Computed values

transition-state theory on PBE0-D3(BJ) with Lindemann falloff run on gas-phase reaction Al(dmap)(CH3)2 → Al(CH3N(CH3)CHCH(CH3)O)(CH3) + CH4, dmap: 1-dimethylamino-2-propoxide (remark: the same calculation in ωB97M-V missed its lab check on main-group rates) finished: log10(k_uni/s⁻¹) at 300 °C, 100 Pa N2 buffer gas = -9.9
ωB97M-V//r2SCAN+rVV10 run on Si(111) covered by 1 ML H (one per top Si atom), etch step (*Si)3SiH + HBr(g) → (*Si)3SiBr + H2(g) (HBr replacing H), 1.15 nm² supercell (remark: not checked against measurements) finished: binding energy of the reactant on the surface before reaction (negative if bound) = -0.12 eV, reaction energy from the separated reactants to the separated products = -0.93 eV, reaction energy to the adsorbed products, referenced to the separated reactants, excluding desorption = -0.97 eV, energy to desorb the gaseous product = 0.04 eV